First-principles data

crystal, case, method, remark, Ta···O separation of the attacked centre and the leaving atom [angstrom], internuclear distance r between the attacked tantalum and the sulfur of the attacking molecule [angstrom], distance of the transferred hydrogen atom from the molecule's sulfur atom [angstrom], r(leaving O···transferred H) [angstrom]
amorphous Ta2O5 network, "reaction Ta-O + H2S → Ta-SH + H-O of one molecule with one Ta-O bond, product structure from scission of a representative 1.87 Å bond in a 135° Ta–O–Ta bridge, target Ta originally bound to 6 O, departing O to 2 Ta", r2SCAN+rVV10, a learned potential made the glass; other bonds change too; the molecule splits at another bond first; the attacked bond doesn't fully break, 2.08, 2.64, 2.41, 1.00